Simulation summary

| crystal | symmetry | theory | remark | result |
|---|---|---|---|---|
| hexagonal LaPb₂ | No. 191 | PBEsol | doubtful | mean carrier speed at the Fermi energy 4.839 10⁵ m/s |
| monoclinic ordered W₀.₃₇₅Mo₀.₆₂₅N | No. 8 | PBEsol | - | atomic volume 9.9 Å³ per atom |
| orthorhombic Fe₂CoPtNi₈ | No. 38 | EAM (force field) | - | atomic volume 11.1 Å³ per atom |
| orthorhombic TiSi (titanium monosilicide) | No. 65 | MACE-MPA-0 (machine-learned potential) | - | frequency of the lowest Γ-point optical mode (negative values denote imaginary frequencies) 147.8 cm-1 |
| monoclinic ordered Ba₀.₅Sr₀.₅Al₄ | No. 12 | PET-OMAD-S (machine-learned potential) | - | enthalpy of formation -0.21 eV per atom |
| trigonal Zn₃CTe | No. 156 | PBEsol | - | density of states N(E) averaged over approximately EF ± 0.2 eV 0.188 states/eV per atom |
| trigonal BiAlPAs | No. 156 | PBE | without LO-TO splitting | highest phonon wavenumber at q = 0 (without LO–TO splitting) 431 cm-1 |
| NaLiO2 | P63/mmc | PBEsol | - | theoretical minimum direct band gap 2.268 eV |